monoclinic AgBi$_{3}$O$_{6}$ (P2/m, #10), lattice fixed to that of CuBi$_{3}$O$_{6}$ | HSE06 hybrid DFT | calculated band gap: 1.56 eV
orthorhombic Ti$_{4}$Ni$_{2}$Si$_{3}$Ge (Amm2, #38), lattice fixed to that of Ti$_{4}$Pd$_{2}$Si$_{3}$Ge | HSEsol | calculated band gap: 0.00 eV
monoclinic Co$_{4}$Ni$_{3}$Al (P2/m, #10) | PBEsol+DMFT | calculated band gap: 0.00 eV
monoclinic Cu$_{2}$In$_{2}$Te$_{3}$S (C2, #5) | HSE06 hybrid DFT | calculated band gap: 1.02 eV
orthorhombic Ba$_{3}$SSe$_{2}$ (Immm, #71) | HSE06 hybrid DFT | calculated band gap: 2.91 eV
CAuClSe (Cmcm), -1% biaxial strain in the (010) plane | DFT-LDA | calculated band gap: 1.82 eV
monoclinic ZnWO$_{4}$ (C2, #5) | DD-r2SCANH | calculated band gap: 2.90 eV
rhombohedral Pb$_{3}$NiO$_{4}$ (R$\bar{3}$c, #167) | HSEsol | calculated band gap: 2.17 eV
RbMgCuTe2 (I-4m2) | DD-RSH-CAM | calculated band gap: 3.12 eV
VMn2Al5 (I4/mmm) | optB86b-vdW | calculated band gap: 0.00 eV
rhombohedral Li$_{2}$TaBiO$_{6}$ (R3, #146), applied [0001]–[11$\bar{2}$0] shear of +3% | HSE06 hybrid DFT | calculated band gap: 2.93 eV
orthorhombic YZrNO$_{2}$ (I2$_{1}$2$_{1}$2$_{1}$, #24), at 12 GPa | DD-PBE0 | calculated band gap: 3.57 eV